DFT results

hybrid DFT (HSE06) run on Rb2Cr4O13 (P21/c) finished: theoretical energy gap = 3.29 eV
r2SCAN+rVV10 run on Na2PTe3 (C2/m) finished: E_hull = 46 meV atom⁻¹, energy of cohesion = 2.76 eV per atom, ρ_calc = 4.01 g/cc, SOC-corrected formation energy = -0.536 eV per atom
DFT (r2SCAN) run on RaNiH6 (R-3m) finished: hole eff. mass (ab plane) = 2.3 m_e, hole mass parallel to the c-axis = 0.66 m_e
DFT (r2SCAN) run on VMnIrZn (F-43m) finished: magnitude of the V spin magnetic moment with spin-orbit coupling = 1.32 Bohr magnetons, magnitude of the Mn spin magnetic moment with spin-orbit coupling = 3.44 Bohr magnetons, magnitude of the Ir spin magnetic moment with spin-orbit coupling = 0.26 Bohr magnetons, net spin moment with SOC = 2.22 μB per formula unit
DFT (r2SCAN) run on Cu4AgZn8 (I4/mmm) finished: Fermi-level density of states = 0.19 per eV per atom
r2SCAN+U run on CsBaCrO4 (P21/m) finished: 2p orbital population per O atom (occupied states) = 4.9, barycentre of the filled part of the O 2p band referenced to the valence band edge Ev = -3.93 eV
r2SCAN+rVV10 shifted to the HSE06 gap run on C12H2F8N2S4 (P21/c) finished: refractive index at 589 nm normal to the ab plane = 1.86, refractive index along the b axis at 589 nm = 1.90, index of refraction along a at a wavelength of 589 nm = 2.11
r2SCAN+rVV10 run on Tl6PaCl12 (R-3) finished: μ0M = 0.019 T, spin polarisation at the Fermi level = -72 %